Crystal	System	Functional	Remark	⁶⁷Zn isotropic hyperfine interaction A_iso [MHz]	Axial component (A∥ − A_iso)/2 of the ⁶⁷Zn hyperfine tensor [MHz]
cubic In2O3	Al–Zn defect pair (Al_In–Zn_In), charge 0, spin 1/2, on the In site with 6 O at a mean 2.18 Å and the In site with 6 O at a mean 2.19 Å, about C1 symmetry, nucleus: Zn with 4 O at 2.01 to 2.14 Å, part of the defect, 2.65 Å from the atom with the most spin	PBEsol on HSE06 geometries	a lower, rearranged state exists; the isotropic part lacks core polarization	-11.6	2.28